amorphous In-Ga-Zn oxide (In:Ga:Zn = 3:1:1), In atom (bonded to 5 O; 3.23 Å from the defect) at an O vacancy (charge +2; the missing O was bonded to 2 In, 1 Ga and 1 Zn; nearest metals Zn at 2.3 Å, In at 2.5 Å, In at 2.7 Å, Ga at 2.9 Å and In at 3.1 Å) | LAK on r2SCAN geometries (remark: such values missed their lab check, which had only other elements; a learned potential made the glass) | ¹¹⁵In quadrupolar coupling constant C_Q 140 MHz
amorphous In-Ga-O with In:Ga = 1:2, In atom (bonded to 5 O; 3.08 Å from the defect) at an O vacancy holding two H (charge 0; as two H on metals; the missing O was bonded to 2 In and 1 Ga; nearest metals Ga at 1.9 Å, Ga at 2.7 Å, In at 2.9 Å, Ga at 3.2 Å and In at 3.3 Å) | r2SCAN (remark: such values missed their lab check, which had only other elements; a learned potential made the glass) | ¹¹⁵In quadrupolar coupling constant C_Q 196 MHz | electric-field-gradient (EFG) asymmetry η 0.87